Calculated properties

1. trigonal ordered In<sub>0.5</sub>Ga<sub>0.5</sub>P (space group No. 156), (0001)-plane biaxial strain: -0.8%: HSE06@PBE theoretical electronic band gap 1.25 eV [measured: unstrained In0.5Ga0.5P (alloy, F-43m): band gap 1.9 eV (298 K, direct, random alloy (disordered Ga/In))]
2. rhombohedral Ga<sub>2</sub>CdO<sub>4</sub> (space group No. 160), [1-100], [0001] shear strain component = +4.5%: DFT (PBEsol) (remark: doubtful) direction-averaged hole mass m<sub>h</sub> (harmonic mean) 2.148 m0